DFT results

Mg$_3$Zr$_5$ (space group I4/mmm, no. 139)
functional: r2SCAN
volume: 22.4 Å³/atom

Mg2GeSiAs4 (space group I-4)
functional: HSEsol
volume: 23.6 Å³/atom

ScWC$_2$ (space group P6$_3$/mmc, no. 194)
functional: PBE
density: 9.42 g/cm³
energy above competing phases: -59 meV/atom
cohesive energy: 7.44 eV/atom
states at Fermi level: 0.75 per eV per atom

BaSb$_2$O$_4$ (space group Pccn, no. 56)
functional: r2SCAN+rVV10
net magnetic moment: 0.00 μB/atom

SbPCl10 (space group P4/n)
functional: r2SCAN+D4
density: 2.48 g/cm³
energy above competing phases: 6 meV/atom

Ni2RhAl3 (space group P4/mmm)
functional: PBEsol
density: 6.82 g/cm³
states at Fermi level: 0.38 per eV per atom

WAsTe (space group R$\bar{3}$m, no. 166)
functional: r2SCAN+rVV10
formation energy: -0.05 eV/atom

Sr$_2$PtTiO$_6$ (space group I4/m, no. 87)
functional: HSE06
theoretical band gap: 2.64 eV

AcCuNb$_2$O$_7$ (space group P4/mmm, no. 123)
functional: HISS
theoretical band gap by HISS: 2.15 eV
theoretical excess of the least direct gap over the band gap by HISS: 0.96 eV

PbFe$_4$O$_2$F$_{10}$ (space group Amm2, no. 38)
functional: r2SCAN+U
net magnetic moment: 0.00 μB/atom

WSeS (space group R3m)
functional: r2SCANh
formation energy: -0.76 eV/atom

CoFeTa$_4$O$_{12}$ (space group Cmmm, no. 65)
functional: r2SCAN+U
formation energy: -2.84 eV/atom